DFT results

r2SCAN+rVV10 gives Bi1 In1 Sn1 (10-12) [P63/mmc, hexagonal] a work function of 4.14 eV.

r2SCAN predicts that Ir1 O3 (10-10) [P6322, hexagonal] has a work function of 7.09 eV.

r2SCAN predicts that Ir1 Ni1 Y2 (110) [Fm-3m, cubic] (treated as non-magnetic) has a work function of 3.33 eV.

LDA gives Cd1 Er1 Hg2 (331) [Fm-3m, cubic] a work function of 4.39 eV.

r2SCAN predicts that the (10-14) surface of YGaAl [P63/mmc] has a work function of 3.65 eV.

r2SCAN predicts that Re1 Zr8 (110) [C2/m, monoclinic] has a work function of 3.33 eV.

r2SCAN gives Hf2 Nb9 Tc1 (110) [P4/mmm, tetragonal] a work function of 4.51 eV.

PBEsol gives Ge2 Lu1 Ni1 Zn1 (112) [I-4m2, tetragonal] (treated as non-magnetic) a work function of 4.41 eV.

r2SCAN gives Al2 Ba1 Ga2 (112) [I4/mmm, tetragonal] a work function of 3.47 eV.

r2SCAN gives Au4 Cs1 Ga4 (110) [I4/m, tetragonal] a work function of 2.46 eV.

PBEsol gives the (201) surface of Ca5Sm2Rh [C2/m] a work function of 2.80 eV.

r2SCAN gives Al1 As1 Ge2 Si2 (11-20) [P3m1, trigonal] a work function of 4.83 eV.

r2SCAN gives the (101) surface of CrFeB4 [Pmmn] a work function of 4.28 eV.

r2SCAN predicts that the (114) surface of SrCu2Ga8 [I4/mmm] has a work function of 4.09 eV.

r2SCAN gives Ni1 Rh2 Y3 (041) [Cmcm, orthorhombic] (treated as non-magnetic) a work function of 3.08 eV.

r2SCAN predicts that Ca1 Pt2 Si2 (102) [I4/mmm, tetragonal] has a work function of 3.65 eV.

r2SCAN gives Al1 B4 Mg2 O1 (01-18) [R-3m, rhombohedral] a work function of 3.29 eV.

r2SCAN predicts that the (10-12) surface of Sc2WB6 [R-3m] has a work function of 4.15 eV.

PBEsol predicts that O1 Sc3 Zn1 (211) [Pm-3m, cubic] has a work function of 3.59 eV.

r2SCAN gives B12 Th1 (331) [Fm-3m, cubic] a work function of 3.68 eV.

r2SCAN predicts that Al1 Nb4 Pt1 Ta2 (111) [Pmmm, orthorhombic] has a work function of 3.98 eV.

r2SCAN predicts that Cu2 Li1 Sn1 (111) [Fm-3m, cubic] has a work function of 3.17 eV.

r2SCAN gives Hg2 In4 Sn3 (118) [I4/mmm, tetragonal] a work function of 4.09 eV.

r2SCAN predicts that Ga2 N2 Yb1 (10-10) [P63/mmc, hexagonal] has a work function of 3.26 eV.

r2SCAN gives Al1 Li1 Ni2 (331) [Fm-3m, cubic] a work function of 3.96 eV.

r2SCAN gives Cu1 Hf1 Zr1 (40-1) [C2/m, monoclinic] a work function of 3.82 eV.

r2SCAN predicts that B1 Ga1 Ni3 (110) [Pm-3m, cubic] (treated as non-magnetic) has a work function of 4.61 eV.

r2SCAN predicts that Ag1 Ir3 O8 (100) [Immm, orthorhombic] has a work function of 6.41 eV.

r2SCAN gives the (10-12) surface of Sr6Ca2ScO9 [P-31m] a work function of 2.63 eV.

r2SCAN gives Cr2 Fe1 Te4 (100) [C2/m, monoclinic] a work function of 5.30 eV.

r2SCAN predicts that Al2 As6 Ga3 Zn1 (001) [P-4m2, tetragonal] has a work function of 5.15 eV.

r2SCAN gives the (331) surface of WMoTc2 [Fm-3m] a work function of 4.45 eV.